We ran TASK on tetragonal BaSrTiS4 (I4mm, tetragonal) (on the lattice of BaSrZrS4) and found that its calculated smallest direct gap is 0.778 eV.
When Ba4YBiO8 (Cmmm) is calculated with MVS, the calculated smallest direct gap is 2.956 eV.